Computed values

Q: What does r²SCAN+rVV10 give for C₂₈H₃₆O₂S₄Si₂ (#2)?
A: The electric field gradient Vzz at Si is 2.51 ×10²¹ V/m², the quadrupole asymmetry parameter for silicon is 0.29, the electric field gradient Vzz at O is -14.7 ×10²¹ V/m², the quadrupole asymmetry parameter for oxygen is 0.08, the modulus of the oxygen nuclear quadrupole coupling e²Qq/h is 9.07 MHz and the highest zero-field quadrupole resonance frequency of the O nuclei is 2.72 MHz.

Q: What does r²SCAN give for PdIrLa₃ (#12)?
A: The lanthanum 5d density of states at the Fermi energy per eV per lanthanum atom is 0.87, the lanthanum 4f density of states at the Fermi energy per eV per lanthanum atom is 0.086, the iridium 5d density of states at the Fermi energy per eV per iridium atom is 0.12 and the palladium 4d density of states at the Fermi energy per eV per palladium atom is 0.096.